HSE06 gives Ag on Zr's site in monoclinic ZrO2 [P21/c] (charge -2, spin 1/2, about C1 symmetry, nucleus: Ag with 4 O at 2.07 to 2.21 Å, part of the defect and with the most spin) (remark: transition-metal guests' couplings missed their lab check; the orbital term is left out, and may be large) a smallest-magnitude principal value of the ¹⁰⁷Ag hyperfine tensor of 77.2 MHz, an intermediate-magnitude principal value of the ¹⁰⁷Ag hyperfine tensor of 98.0 MHz, a largest-magnitude principal value of the ¹⁰⁷Ag hyperfine tensor of 194 MHz and a core-polarisation contribution to A_iso(Ag-107) of 21.5 MHz.